Calculated properties

| Crystal | Symmetry | Case | Theory | Shortest P–O bond length, q = +5 [Å] | Shortest P–O bond length, q = +3 [Å] | Shortest P–O bond length, q = +1 [Å] | Shortest P–O bond length, q = -1 [Å] | Shortest P–La bond length, q = -3 [Å] |
|---|---|---|---|---|---|---|---|---|
| cubic La2O3 | Ia-3 | interstitial P | HSE06 | 1.54 | 1.61 | 1.67 | 1.76 | 2.65 |